NbW2TiSe8 (No. 187), Mo atom occupying a W lattice site, 1/8 substitution
functional: r2SCAN+rVV10
substitutional energy: -0.5 eV

SnIn2CaTe4 (No. 10), Mg atom occupying an In lattice site (site 2 of 2), 1/8 substitution
functional: r2SCAN meta-GGA
lattice parameter a: 7.705 Å
unit cell dimension b: 4.421 Å
c-axis lattice parameter: 7.786 Å
avg. dopant–NN distance (6 neighbors): 3.041 Å
per-atom volume change ΔV/V_0: -0.815 %

Ga6Ir2Zr3Hf (No. 160)
functional: GGA-PBEsol
atomic volume: 16 A^3/atom

TiNb2Se6, As atom occupying a Se lattice site (next to 1 Nb and 2 Ti) in a sheet, 1/18 substitution
functional: GGA-PBEsol
remark: doubtful
substitutional energy: 1.4 eV

Al4Pt3IrY2 (No. 115), La atom occupying an Y lattice site, 1/8 substitution
functional: r2SCAN+D3(BJ)
substitutional energy: 0.2 eV

Co2Hf3Si2Ge (No. 36)
functional: HSE06 hybrid DFT
formation enthalpy: -0.7 eV/atom

In3Ga3N4As2 (P3m1), neutral As-on-Ga antisite (site 2 of 3), 36-atom cell
functional: r2SCAN meta-GGA
DOS near E_F (about ±0.4 eV): 0.135 states/eV per atom

PtIrCaSi2 (100) (No. 129), 8.2 Å thin film
functional: GGA-PBEsol
E_vac − E_F: 4.2 eV

Au2Nb (No. 191), Ag atom occupying a Nb lattice site, 1/9 substitution
functional: GGA-PBEsol
remark: doubtful
substitutional energy: 1.4 eV

Ir, (0001) film, ca. 13 Å thick, outermost iridium exchanged for platinum
functional: r2SCAN meta-GGA
DOS near E_F (about ±0.2 eV): 1.206 states/eV per atom

Ru3Nb2Ti (110) (No. 123), 8.6 Å thin film
functional: r2SCAN meta-GGA
DOS near E_F (about ±0.2 eV): 0.742 states/eV per atom

Hg2MgSTeSe (No. 8)
functional: HSE06 hybrid DFT
calculated E_g: 0.6 eV

Sn2MoReW2 (No. 63)
functional: r2SCAN+rVV10
DOS near E_F (about ±0.4 eV): 0.399 states/eV per atom
E_mix (ref. WMoSn and WReSn, both I4/mmm): -12.97 meV/atom

Al4PtCo2Ru, (11-20) film, ~8 Å slab cut parallel to {110} of the cubic parent structure, with Ga occupying the outermost Al sites
functional: r2SCAN meta-GGA
remark: doubtful
DOS near E_F (about ±0.2 eV): 0.514 states/eV per atom

Ga4N2PAs (010) (No. 8), 3.5 Å thin film
functional: DFT-LDA
E_vac − E_CBM: 3.4 eV

Cu5Ni4 (No. 139)
functional: GGA-PBEsol
DOS near E_F (about ±0.4 eV): 1.206 states/eV per atom
degree of spin polarisation around E_F: -9.78 %
maximum atom-resolved spin moment: 0.113 Bohr magnetons